First-principles data

1. ScHf$_3$Zr$_3$N$_8$ (R$\bar{3}$m, no. 166): DFT-r2SCAN mean Bader charge (Sc) 1.83 e, mean Bader charge (Hf) 2.23 e, mean Bader charge (Zr) 2.13 e, mean Bader charge (N) -1.86 e
2. Y$_2$Pd$_2$Pb (P4/mbm, no. 127): DFT-r2SCAN interband ε2 (3 eV) 14, interband ε2 (5 eV) 6.2
3. PtAu$_4$ (I4/m, no. 87): DFT-r2SCAN volume 17 Å³/atom
4. CoRh$_6$Ir (P4/mmm, no. 123): DFT-r2SCAN mean Bader basin volume (Co) 10.3 Å³, mean Bader basin volume (Rh) 13.8 Å³, mean Bader basin volume (Ir) 15.1 Å³
5. C$_{12}$H$_{26}$Cl$_2$N$_2$O$_2$ (P$\bar{1}$, no. 2): r²SCAN+rVV10 elastic constant (C24) -4.9 GPa, elastic constant (C25) 3.1 GPa, elastic constant (C26) -2.8 GPa, elastic constant (C34) -4.1 GPa, elastic constant (C35) 2.3 GPa, elastic constant (C36) -3.0 GPa
6. CaB2S4 (P21/c): DFT-r2SCAN energy above hull 14 meV/atom, cohesive energy 4.80 eV/atom, density 2.51 g/cm³
7. Ba$_2$Ag$_6$InAl (C2/m, no. 12): DFT-r2SCAN reflectance (450 nm) 54 %, reflectance (550 nm) 66 %, reflectance (633 nm) 65 %, reflectance (650 nm) 66 %
8. PCl$_5$ (C2/m, no. 12): r²SCAN+rVV10 electron density of states mass 1.8 m_e, effective density of conduction states at 300 K 6.2e+19 per cm³, distance to the next conduction band 0.38 eV, hole mass 11 m_e, hole density of states mass 14 m_e, effective density of valence states at 300 K 1.3e+21 per cm³
9. Rb2LiYF6 (Fm-3m): DFT-HSE06 calculated least direct gap 9.35 eV, calculated band gap with spin-orbit coupling 9.34 eV
10. Sr$_3$Ag$_4$Sn$_7$ (C2/m, no. 12): DFT-r2SCAN states at the Fermi level per eV per atom of its element (Sr 4d) 0.30, states at the Fermi level per eV per atom of its element (Ag 4d) 0.062, states at the Fermi level per eV per atom of its element (Sn 5s) 0.068, states at the Fermi level per eV per atom of its element (Sn 5p) 0.41
11. PtTeSe$_4$ (C2/m, no. 12): DFT-HSE06 calculated least direct gap 0.68 eV, calculated band gap with spin-orbit coupling 0.45 eV, calculated least direct gap with spin-orbit coupling 0.67 eV
12. Co3Pt2 (Fdd2): DFT-r2SCAN states at Fermi level with spin-orbit coupling 0.79 per eV per atom, cohesive energy with spin-orbit coupling 4.86 eV/atom